First-principles data

Q: What does rev-vdW-DF2 give for Ti(CH3CH(CH2)CH3)Cl3 adsorbed on Al-terminated γ-TiAl(110)?
A: The net atoms-in-molecules (AIM) charge of the adsorbate is -1.80 e, the ΔWF on adsorption, 1.37 nm² per adsorbate is 0.13 eV and the largest harmonic frequency of the adsorbed species is 2997 1/cm.

Q: What does rev-vdW-DF2 give for CH3C(O)2CHC(CH3)O adsorbed on the Co (0001) facet?
A: The net atoms-in-molecules (AIM) charge of the adsorbate is -1.78 e, the ΔWF on adsorption, 0.85 nm² per adsorbate is -0.94 eV and the largest harmonic frequency of the adsorbed species is 3038 1/cm.

Task: estimate the r2SCAN+rVV10 result for HCl on clean Rh(111) (coverage 1.01 per nm², intact) (remark: at best metastable, as a reacted form is lower in r2SCAN+rVV10).
Answer: net QTAIM charge of the adsorbate 0.06 e and Δφ upon adsorption -0.46 eV

Q: What does r2SCAN+rVV10 give for AlMe2Cl adsorbed on fluorinated hexagonal La2O3(0001), with 15.0 F per nm² (coverage 0.83 per nm², intact) (remark: one of several forms of this termination; the surface is metastable, as it has a lower form)?
A: The net QTAIM charge of the adsorbate is 0.10 e and the adsorption-induced vacuum level shift is 0.27 eV.

Q: What does r2SCAN+rVV10 give for Hf(NEt2)4 adsorbed on 4H-SiC(0001), with one OH on each top Si atom (coverage 0.56 per nm², intact) (remark: an idealized termination)?
A: The net QTAIM charge of the adsorbate is 0.03 e and the adsorption-induced vacuum level shift is -0.06 eV.

Q: What does r2SCAN+rVV10 give for CO2 adsorbed on the amorphous SiO2 surface carrying 4.1 OH per square nanometre (coverage 0.69 per nm², intact) (remark: one small patch, and a learned potential made the glass; the surface is metastable, as it has a lower form; at best metastable, as a reacted form is lower in r2SCAN+rVV10)?
A: The net QTAIM charge of the adsorbate is 0.00 e and the adsorption-induced vacuum level shift is 0.02 eV.

Task: estimate the r2SCAN+rVV10 result for HfI4 adsorbed on the amorphous Al2O3 surface carrying 7.2 OH per square nanometre (coverage 0.90 per nm², intact) (remark: one small patch, and a learned potential made the glass; the surface is metastable, as it has a lower form; a bond of the surface opens).
Answer: net QTAIM charge of the adsorbate -0.04 e and adsorption-induced vacuum level shift 1.71 eV

Q: What does r2SCAN+rVV10 give for B2H6 adsorbed on the amorphous HfO2 surface carrying 6.7 OH per square nanometre (coverage 0.84 per nm², intact) (remark: one small patch, and a learned potential made the glass)?
A: The net QTAIM charge of the adsorbate is -0.01 e and the adsorption-induced vacuum level shift is -0.01 eV.

Task: estimate the rev-vdW-DF2 result for a Si(CH3)2(N(C(CH3)(NCH3))(CH3)) surface species on the Ni (111) facet.
Answer: net atoms-in-molecules (AIM) charge of the adsorbate 0.07 e, ΔWF on adsorption, 0.85 nm² per adsorbate -1.87 eV and largest harmonic frequency of the adsorbed species 3081 1/cm

Task: estimate the r2SCAN+rVV10 result for HCl adsorbed on β-Si3N4(0001) with 6.0 F and 6.0 NH per nm² (coverage 0.67 per nm², intact).
Answer: net QTAIM charge of the adsorbate 0.02 e and adsorption-induced vacuum level shift 0.07 eV

Task: estimate the rev-vdW-DF2 result for AlH3Br adsorbed on the Mo (110) facet (remark: a bond is so stretched that an adsorbate may be little more than its pieces; some starts fell apart, so it may be short-lived).
Answer: net atoms-in-molecules (AIM) charge of the adsorbate -0.81 e, ΔWF on adsorption, 1.12 nm² per adsorbate -0.09 eV and largest harmonic frequency of the adsorbed species 1886 1/cm

Q: What does r2SCAN+rVV10 give for SiCl4 on clean Ag(111) (coverage 0.87 per nm², intact) (remark: at best metastable, as a reacted form is lower in r2SCAN+rVV10)?
A: The net QTAIM charge of the adsorbate is -0.03 e and the Δφ upon adsorption is -0.37 eV.

Q: What does rev-vdW-DF2 give for Al(C2H5)Cp adsorbed on Al-terminated RuAl(100)?
A: The net atoms-in-molecules (AIM) charge of the adsorbate is -1.10 e, the ΔWF on adsorption, 1.07 nm² per adsorbate is 0.01 eV and the largest harmonic frequency of the adsorbed species is 3072 1/cm.

Task: estimate the rev-vdW-DF2 result for RuO(chd) adsorbed on Ru(10-11) (chd: 1,3-cyclohexadiene).
Answer: net atoms-in-molecules (AIM) charge of the adsorbate -0.78 e, ΔWF on adsorption, 0.93 nm² per adsorbate -1.14 eV and largest harmonic frequency of the adsorbed species 3048 1/cm

Q: What does r2SCAN+rVV10 give for atomic Br adsorbed on bare C54-TiSi2(001) (coverage 0.64 per nm²) (remark: the clean slab may have lower forms; the thin slab distorts; the surface is metastable, as it has a lower form; a bond of the surface opens)?
A: The net QTAIM charge of the adsorbate is -0.66 e, the Δφ upon adsorption is 0.15 eV and the adsorbate spin magnetic moment from Hirshfeld partitioning (absolute value) is 0.00 μB.

Task: estimate the rev-vdW-DF2 result for SiF2I adsorbed on Si-terminated PtSi(011) (axes b < a < c).
Answer: net atoms-in-molecules (AIM) charge of the adsorbate -0.17 e, ΔWF on adsorption, 1.58 nm² per adsorbate 0.11 eV and largest harmonic frequency of the adsorbed species 885 1/cm

Q: What does r2SCAN+rVV10 give for N2H4 adsorbed on bare Pt(111) (coverage 0.94 per nm², intact)?
A: The net QTAIM charge of the adsorbate is 0.34 e and the Δφ upon adsorption is -0.79 eV.

Q: What does rev-vdW-DF2 give for adsorbed CH2CH on Si-terminated Mo3Si(110)?
A: The net atoms-in-molecules (AIM) charge of the adsorbate is -0.88 e, the ΔWF on adsorption, 1.35 nm² per adsorbate is -0.14 eV and the largest harmonic frequency of the adsorbed species is 3102 1/cm.

Task: estimate the rev-vdW-DF2 result for cyclo[C(CH3)CH2CH2CH2CH2] adsorbed on Si-terminated ZrSi2(021) (axes c < a < b).
Answer: net atoms-in-molecules (AIM) charge of the adsorbate -0.66 e, ΔWF on adsorption, 0.92 nm² per adsorbate -0.72 eV and largest harmonic frequency of the adsorbed species 3005 1/cm

Q: What does r2SCAN+rVV10 give for Ta(NMe2)5 adsorbed on bare MgO(100) (coverage 0.71 per nm², intact)?
A: The net QTAIM charge of the adsorbate is -0.10 e and the adsorption-induced vacuum level shift is -0.40 eV.

Task: estimate the r2SCAN+rVV10 result for SiMe2(NMe2)2 adsorbed on bare β-Ga2O3(010) (coverage 0.73 per nm², intact) (remark: the surface is metastable, as it has a lower form; at best metastable, as a reacted form is lower in r2SCAN+rVV10).
Answer: net QTAIM charge of the adsorbate 0.29 e and adsorption-induced vacuum level shift -1.77 eV

Task: estimate the rev-vdW-DF2 result for the Hf(HI)(NH) adsorbate on the Hf/N-terminated HfN(100) facet (remark: the program warned about an electronic state; some starts fell apart, so it may be short-lived).
Answer: net atoms-in-molecules (AIM) charge of the adsorbate -0.53 e, ΔWF on adsorption, 1.03 nm² per adsorbate 0.90 eV and largest harmonic frequency of the adsorbed species 3437 1/cm

Q: What does rev-vdW-DF2 give for the CH3CCCCH3 adsorbate on the Al/Ni-terminated NiAl(110) facet?
A: The net atoms-in-molecules (AIM) charge of the adsorbate is -1.73 e, the ΔWF on adsorption, 0.94 nm² per adsorbate is -0.59 eV and the largest harmonic frequency of the adsorbed species is 2981 1/cm.

Q: What does rev-vdW-DF2 give for the CH3CH(CH2)NC(CH2)N adsorbate on the Ni/Si-terminated NiSi(111) facet?
A: The net atoms-in-molecules (AIM) charge of the adsorbate is -2.64 e, the ΔWF on adsorption, 1.16 nm² per adsorbate is -0.70 eV and the largest harmonic frequency of the adsorbed species is 3047 1/cm.

Q: What does r2SCAN+rVV10 give for MoF6 on Si0.5Ge0.5(100)-(2×1):H, one H on every dimer atom (coverage 0.82 per nm², intact) (remark: the gap nearly closes, so it's sensitive to the cell and method; one random arrangement of the alloy; at best metastable, as a reacted form is lower in r2SCAN+rVV10)?
A: The net QTAIM charge of the adsorbate is -0.48 e, the adsorption-induced vacuum level shift is 1.02 eV and the adsorbate spin magnetic moment from Hirshfeld partitioning (absolute value) is 0.44 μB.

Q: What does r2SCAN+rVV10 give for Ga(NMe2)3 adsorbed on bare wurtzite ZnO(10-10) (coverage 0.75 per nm², intact)?
A: The net QTAIM charge of the adsorbate is 0.16 e and the adsorption-induced vacuum level shift is -0.88 eV.

Q: What does rev-vdW-DF2 give for Al(iPr-amd)Cl adsorbed on Al/Co-terminated CoAl(110) (iPr-amd: N,N'-diisopropylacetamidinate) (remark: the program warned about an electronic state)?
A: The net atoms-in-molecules (AIM) charge of the adsorbate is 0.50 e, the ΔWF on adsorption, 1.6 nm² per adsorbate is -1.01 eV and the largest harmonic frequency of the adsorbed species is 3067 1/cm.

Q: What does rev-vdW-DF2 give for CH2C(CH2)O adsorbed on Cu(111)?
A: The net atoms-in-molecules (AIM) charge of the adsorbate is -0.74 e, the ΔWF on adsorption, 0.9 nm² per adsorbate is -0.38 eV and the largest harmonic frequency of the adsorbed species is 3103 1/cm.

Q: What does r2SCAN+rVV10 give for Hf(OtBu)4 adsorbed on hydroxylated anatase TiO2(001), with 4.7 terminal OH per nm² (coverage 0.39 per nm², intact) (remark: the real surface's reconstruction is left out; at best metastable, as a reacted form is lower in r2SCAN+rVV10)?
A: The net QTAIM charge of the adsorbate is 0.12 e and the adsorption-induced vacuum level shift is -0.78 eV.

Task: estimate the rev-vdW-DF2 result for the CH3CCH2 adsorbate on the Al/Ir-terminated IrAl(110) facet.
Answer: net atoms-in-molecules (AIM) charge of the adsorbate -0.40 e, ΔWF on adsorption, 1.02 nm² per adsorbate -0.60 eV and largest harmonic frequency of the adsorbed species 2987 1/cm

Task: estimate the r2SCAN+rVV10 result for AlMe3 adsorbed on GaAs(100)-(2×2), ending in As dimers with one H each (coverage 0.78 per nm², intact).
Answer: net QTAIM charge of the adsorbate -0.04 e and adsorption-induced vacuum level shift 0.36 eV

Q: What does rev-vdW-DF2 give for Ti(N(CH3)2)2(HCl)N adsorbed on N/Ti-terminated TiN(100) (remark: some starts fell apart, so it may be short-lived)?
A: The net atoms-in-molecules (AIM) charge of the adsorbate is -0.57 e, the ΔWF on adsorption, 1.07 nm² per adsorbate is -0.59 eV and the largest harmonic frequency of the adsorbed species is 3044 1/cm.